DFT results

With r2SCAN+D3(BJ), we obtain for a sheet of InGaO2 (R3m) (4 layers) (remark: doubtful) a work function of 5.18 eV.

Calculations on the (010) face of ordered Co₂Hf₀.₅Zr₀.₅Si₂ (C2/m) (7.4 Å thick film) with DFT-r2SCAN yield a work function of 4.56 eV.